Computed values

With DFT-r2SCAN, we obtain for the 13 non-hydroxyl O atoms (those within 4 Å of the defect) at interstitial H (charge -1; as a hydroxyl; nearest metals Ga at 2.4 Å, In at 2.6 Å, Ga at 2.7 Å, Zn at 2.8 Å and In at 3.3 Å) in amorphous InGaZnO4 (a-InGaZnO4) (remark: not checked against measurements; a learned potential made the glass; it may ionize in a larger cell; metals trap two of the electrons, and in HSE06 such forms are almost never as stable as charge +1; without the cell's charged background, about 0.2 eV higher per unit of positive charge) a mean initial-state O 1s binding-energy shift (relative to the same atoms without the defect) of -0.09 eV.